Computed values

With RPBE//rev-vdW-DF2, we obtain for the reaction Ru(PhEt)(chd)* → Ru(cyclo[C(CHCH3)CHCHCHCHCH])(chd)* + H* on Ru(0001) precovered with 7.5 CO per nm² (1.59 nm² cell, PhEt: ethylbenzene, chd: 1,3-cyclohexadiene) (remark: the barrier may be too high, as the path starts above the reactants' lowest state; the reactant is unbound in this method, so this means little) a forward barrier E_a,fwd, referenced to the adsorbed reactant of 0.91 eV. With RPBE//rev-vdW-DF2, we obtain for the reaction Ir(C2H4)2(acac)* → Ir(C2H4)2* + acac* on Ir(111) precovered with 5.6 NH per nm² (1.61 nm² cell, acac: acetylacetonate) (remark: the layer has a lower arrangement that the search missed; the search may have missed a lower arrangement of the layer; the reactant is unbound in this method, so this means little) a forward barrier E_a,fwd, referenced to the adsorbed reactant of 0.31 eV. With r2SCAN+rVV10//rev-vdW-DF2, we obtain for the reaction Rh(cod)(Cp)* → Rh(cyclo[CH2CH2CHCHCH2CHCHCH])(Cp)* + H* on Rh(111) precovered with 7.6 O per nm² (1.57 nm² cell, cod: 1,5-cyclooctadiene) (remark: the same calculation in rev-vdW-DF2 missed its lab check on clean surfaces' barriers; the layer rearranges into a higher form than its reference, and a lower one may exist; the layer has a lower arrangement that the search missed; the search may have missed a lower arrangement of the layer; the slab's lower magnetic state isn't used) a forward barrier E_a,fwd, referenced to the adsorbed reactant of 0.93 eV. With rev-vdW-DF2, we obtain for the reaction Mo(PhEt)2* → Mo(cyclo[C(CHCH3)CHCHCHCHCH])(PhEt)* + H* on Mo(321) precovered with 0.6 PhEt per nm² (1.67 nm² cell, PhEt: ethylbenzene) (remark: this method missed its lab check on clean surfaces' barriers; an adsorbate's ring lies on the surface, and has nearly left its metal) a forward barrier E_a,fwd, referenced to the adsorbed reactant of 0.55 eV.